Simulation summary

Zn2SiTe4 [I-42m]; HSEsol; formation energy per atom: -0.4 eV per atom
orthorhombic Cu2SiTe3 [Cmc21, #36]; r2SCAN+rVV10; formation energy per atom: -0.1 eV per atom
Ni2AgSi4 [R-3m]; DFT (r2SCAN); formation energy per atom: -0.2 eV per atom
monoclinic bismuth scandium oxide (BiScO3) [C2/c, #15]; DFT (r2SCAN); formation energy per atom: -2.5 eV per atom
orthorhombic ZnMg5N4 [Pmmn, #59]; hybrid DFT (HSE06); formation energy per atom: -0.6 eV per atom
orthorhombic Ni3O5B [Pbam, #55]; r2SCAN+U; formation energy per atom: -1.6 eV per atom
monoclinic Ag2Tl2GeTe4 [P2/c, #13]; r2SCAN+rVV10; formation energy per atom: -0.1 eV per atom
orthorhombic strontium selenate (SrSeO4) [Pbcn, #60]; DFT (r2SCAN); formation energy per atom: -1.6 eV per atom [measured: SrSeO4 (P21/c): formation enthalpy = -1143 kJ/mol (298 K)]